Simulation summary

With RPBE//rev-vdW-DF2, we obtain for the dissociation of adsorbed HCOOH into adsorbed COOH and H on Cl-precovered Rh(111) (6.0 Cl atoms per nm²) (lateral cell area: 1.01 nm²) a reverse barrier referenced to the products adsorbed separately of 0.79 eV.
With optB88-vdW//rev-vdW-DF2, we obtain for SiH4(ads) → SiH3(ads) + H(ads) on Mo(110) at a N(CH3)2 precoverage of 4.5 nm⁻² (lateral cell area: 1.12 nm²) (remark: the same calculation in rev-vdW-DF2 missed its lab check on clean surfaces' barriers; the layer rearranges into a higher form than its reference, and a lower one may exist) a reverse barrier referenced to the products adsorbed separately of 1.34 eV and an apparent activation energy relative to the gas-phase reactant of -0.71 eV.
With RPBE//rev-vdW-DF2, we obtain for the reaction AlH(CH3)2* → Al(CH3)2* + H* on Al/Ni-terminated NiAl(110) precovered with 8.5 CO per nm² (0.94 nm² cell) (remark: the products may have a lower form, or attract) a reverse barrier referenced to the products adsorbed separately of 0.77 eV.
Calculations on the reaction IrCl* → Ir* + Cl* on Ir(111) precovered with 16.5 Si per nm² (1.03 nm² cell) with RPBE//rev-vdW-DF2 (remark: the surface itself rearranges; the layer has a lower arrangement that the search missed; the saddle has no imaginary mode on a rigid slab; counts from the reactant's rearranged layer; the top may be too high, as its layer is in a higher form than the reactant's; the layer is metastable) yield a reverse barrier referenced to the products adsorbed separately of 0.97 eV.
With r²SCAN+rVV10//rev-vdW-DF2, we obtain for the reaction Co(cyclo[CCHCHCHCH])* → Co* + cyclo[CCHCHCHCH]* on Co/Si-terminated CoSi(100) precovered with 15.4 Si per nm² (lateral cell area: 1.17 nm²) (remark: the same calculation in rev-vdW-DF2 missed its lab check on clean surfaces' barriers; the surface itself rearranges; the layer rearranges into a higher form than its reference, and a lower one may exist; the barrier may be too high, as the path starts above the reactants' lowest state; the saddle has no imaginary mode on a rigid slab; the slab's lower magnetic state isn't used) a reverse barrier referenced to the products adsorbed separately of 2.48 eV.
Calculations on the reaction H2O* + O* → 2 OH* on Ru(0001) precovered with 11.8 O per nm² (1.02 nm² cell) with rev-vdW-DF2 (remark: this method missed its lab check on clean surfaces' barriers) yield a reverse barrier referenced to the products adsorbed separately of 0.47 eV and a transition-state energy relative to that on the clean surface, both referenced to the gas phase of 1.23 eV.
With rev-vdW-DF2, we obtain for the surface reaction NH2_ad → NH_ad + H_ad on Si-terminated MoSi2(112) (tetragonal phase) in the presence of 9.7 coadsorbed N per nm² (lateral cell area: 1.24 nm²) (remark: this method missed its lab check on clean surfaces' barriers; the surface itself rearranges; the layer rearranges into a lower form than its reference; the layer has a lower arrangement that the search missed; the barrier may be too high, as the path starts above the reactants' lowest state; may include a further rebuilding of the surface; the barrier may be too low, as DFT didn't follow the whole path) a reverse barrier referenced to the products adsorbed separately of 2.40 eV.